substitutional P on Si site 9 (4 Ti, 1 Ge and 1 Si neighbors) in the amorphous Ti0.50(Si,Ge)0.50 contact layer on Si0.5Ge0.5 (sample 6) | HSE06 + spin-orbit coupling | segregation energy from the bulk: -1.49 eV | shift of the electron barrier: -0.0122 eV
Se for Si in the film (site 3, with 7 Ti and 3 Si as neighbours) at a contact of amorphous Ti0.50Si0.50 on Si, wide sample 4 | PET-MAD (a learned potential, unrelaxed) | segregation energy from the bulk: -0.102 eV
sample 13 of Si0.5Ge0.5 contacted by amorphous Ti0.50(Si,Ge)0.50 with the Si atom at site 1 of plane 1 (adjacent to 2 Ge and 2 Si) replaced by Ga | HSE06 + spin-orbit coupling | segregation energy from the bulk: -0.432 eV | shift of the electron barrier: 0.110 eV
B for Si in plane 1 (site 4, with 2 Ni and 2 Si as neighbours) at a contact of amorphous Ni0.50Si0.50 on Si, sample 4 | r2SCAN (VASP, relaxed) | segregation energy from the bulk: 0.497 eV | shift of the electron barrier: 0.128 eV | volume added by the dopant: -10.5 Å³
Ga_Si at the a-Ti0.50Si0.50/Si contact (plane 3, site 4, 4 Si neighbours, sample 14) | PET-MAD (a learned potential, unrelaxed) | segregation energy from the bulk: -0.235 eV
substitutional S on Si site 4 (6 Ti, 2 Ge and 2 Si neighbors) in the amorphous Ti0.62(Si,Ge)0.38 contact layer on Si0.5Ge0.5 (sample 4) | PET-MAD (a learned potential, unrelaxed) | segregation energy from the bulk: -1.29 eV
Sb substituting for Ge in plane 4 (site 3, 1 Ge and 3 Si neighbors) at the a-Ti0.50(Si,Ge)0.50/Si0.5Ge0.5 interface, sample 4 | HSE06 (our DFT code, unrelaxed) | segregation energy from the bulk: -0.457 eV | shift of the electron barrier: -0.635 eV
Al_Si at the a-Ti0.50Si0.50/Si contact (plane 3, site 1, 4 Si neighbours, sample 17) | PET-MAD (a learned potential, unrelaxed) | segregation energy from the bulk: 0.114 eV
As_Si in the film at the a-Ti0.50Si0.50/Si interface (sample 11, site 7, neighbors: 5 Ti, 3 Si) | r2SCAN (VASP, relaxed) | segregation energy from the bulk: -0.467 eV | shift of the electron barrier: 0.000963 eV | volume added by the dopant: 0.918 Å³
Sn_Si at the a-Ti0.50Si0.50/Si contact (plane 4, site 6, 4 Si neighbours, wide sample 6) | r2SCAN (VASP, relaxed) | segregation energy from the bulk: -0.08 eV | shift of the electron barrier: -0.0146 eV | volume added by the dopant: 7.20 Å³
Ga_Si at the a-Ni0.50Si0.50/Si contact (plane 3, site 1, 4 Si neighbours, sample 3) | HSE06 (VASP, unrelaxed) | segregation energy from the bulk: -0.098 eV | shift of the electron barrier: 0.491 eV
Se-doped a-Ti0.50(Si,Ge)0.50 contact on Si0.5Ge0.5 (wide sample 3, dopant on Ge site 7 in layer 1, coordination 3 Ti + 2 Ge + 1 Si) | r2SCAN (VASP, unrelaxed) | segregation energy from the bulk: -2.11 eV | shift of the electron barrier: -0.0797 eV
C in a void of the film (site 1, with no as neighbours) at a contact of amorphous Ti0.33Si0.67 on Si, sample 2 | PET-MAD (a learned potential, unrelaxed) | segregation energy from the bulk: 1.58 eV
Al substituting for Ge in plane 5 (site 3, 3 Ge and 1 Si neighbors) at the a-Ti0.50(Si,Ge)0.50/Si0.5Ge0.5 interface, sample 9 | r2SCAN (VASP, relaxed, force limit: 0.01) | segregation energy from the bulk: -0.276 eV | shift of the electron barrier: 0.995 eV | volume added by the dopant: -2.44 Å³
sample 1 of Si0.5Ge0.5 contacted by amorphous Ti0.62(Si,Ge)0.38 with the Si atom at site 2 of plane 3 (adjacent to 2 Ge and 2 Si) replaced by B | r2SCAN (VASP, unrelaxed) | segregation energy from the bulk: -0.175 eV | shift of the electron barrier: 0.449 eV
B dopant in a void of the amorphous Ti0.50Si0.50 contact layer on Si (sample 10, site 1, no neighboring atoms) | PET-MAD (a learned potential, unrelaxed) | segregation energy from the bulk: 1.60 eV
P for Ge in the film (site 7, with 4 Ti and 1 Ge as neighbours) at a contact of amorphous Ti0.50Ge0.50 on Ge, sample 2 | PET-MAD (a learned potential, unrelaxed) | segregation energy from the bulk: -1.21 eV
Sn for Si in plane 3 (site 1, with 4 Si as neighbours) at a contact of amorphous Ni0.50Si0.50 on Si, sample 3 | PET-MAD (a learned potential, unrelaxed) | segregation energy from the bulk: 0.179 eV
P for Si in plane 2 (site 2, with 1 Ti and 4 Si as neighbours) at a contact of amorphous Ti0.50Si0.50 on Si, sample 7 | r2SCAN (VASP, relaxed) | segregation energy from the bulk: -0.651 eV | shift of the electron barrier: -0.151 eV | volume added by the dopant: 3.47 Å³
In_Si at the a-Ti0.62Si0.38/Si contact (plane 3, site 4, 4 Si neighbours, sample 2) | PET-MAD (a learned potential, unrelaxed) | segregation energy from the bulk: -0.541 eV
Ge/amorphous Ti0.50Ge0.50 interface (sample 3) with S in place of Ge at site 2 of layer 1 (neighboring atoms: 1 Ti and 3 Ge) | r2SCAN (VASP, relaxed) | segregation energy from the bulk: -1.64 eV | shift of the electron barrier: -0.393 eV | volume added by the dopant: -1.67 Å³
Ga_Ge in the film at the a-Ti0.50Ge0.50/Ge interface (sample 1, site 7, neighbors: 7 Ti, 1 Ge) | r2SCAN (VASP, relaxed, force limit: 0.01) | segregation energy from the bulk: 0.343 eV | shift of the electron barrier: 0.0138 eV | volume added by the dopant: 2.30 Å³
wide model 9 of the a-Ti0.50(Si,Ge)0.50/Si0.5Ge0.5 interface with C_Ge in plane 2 (site 5, first shell of 3 Ge and 1 Si) | HSE06 + spin-orbit coupling | segregation energy from the bulk: 0.27 eV | shift of the electron barrier: 0.0221 eV
sample 4 of the Si0.5Ge0.5/amorphous Ni0.50(Si,Ge)0.50 junction with Si replaced by P at site 4 of plane 2 (neighbour shell of 1 Ni, 2 Ge and 2 Si) | r2SCAN (our DFT code, on VASP's structure) | segregation energy from the bulk: -1.07 eV | shift of the electron barrier: -0.151 eV
S for Si in the film (site 3, with 5 Ti and 2 Si as neighbours) at a contact of amorphous Ti0.50Si0.50 on Si, sample 3 | PET-MAD (a learned potential, unrelaxed) | segregation energy from the bulk: -2.14 eV
indium impurity in a cavity of the amorphous Ti0.50(Si,Ge)0.50 overlayer at its contact with the Si0.5Ge0.5 substrate (site 3, neighbouring 4 Ti, 3 Ge and 3 Si, sample 17) | HSE06 + spin-orbit coupling | segregation energy from the bulk: -1.96 eV | shift of the electron barrier: -0.0195 eV
Sb for Si in plane 2 (site 2, with 1 Ti and 4 Si as neighbours) at a contact of amorphous Ti0.50Si0.50 on Si, sample 7 | r2SCAN (our DFT code, unrelaxed) | segregation energy from the bulk: -0.561 eV | shift of the electron barrier: -0.225 eV
Al_Si at the a-Mo0.33Si0.67/Si contact (plane 2, site 1, 4 Si neighbours, sample 1) | r2SCAN (VASP, relaxed, force limit: 0.01) | segregation energy from the bulk: -0.731 eV | shift of the electron barrier: 0.261 eV | volume added by the dopant: 1.98 Å³
C_Ge in the film at the a-Ni0.50Ge0.50/Ge interface (sample 1, site 3, neighbors: 1 Ni, 3 Ge) | HSE06 + spin-orbit coupling | segregation energy from the bulk: -0.794 eV | shift of the electron barrier: 0.0293 eV